First-principles data

Calculations on Ir2CoNi [#12] (under uniaxial strain of -0.75% in the [100] direction) with LDA yield a net magnetization of 0.49 μ_B/atom.

Calculations on CoBi2O6 [P-31m] (+1.6% uniaxial strain along [0001]) with LDA+U yield a net magnetization of 0.34 μ_B/atom.

With MS-B86bl, we obtain for cubic calcium ferrate(IV) a net magnetization of 0.71 μ_B/atom.

With r2SCAN, we obtain for Mn2Fe2HfZrSi4 [#21] a net magnetization of 0.97 μ_B/atom.

Calculations on Zr6Cr3Ir2Pd [#65] with PBEsol yield a net magnetization of 0.18 μ_B/atom.

With HSE06+D3(BJ), we obtain for WVS3Se [#156] (ε_biax = +1.5% in the (0001) plane) a net magnetization of 0.17 μ_B/atom.

With OFR2, we obtain for Mn3Mo [Immm] a net magnetization of 0.93 μ_B/atom.

Calculations on Eu2Rh4AsP3 [#38] with PBEsol+SOC yield a net magnetization of 1.33 μ_B/atom.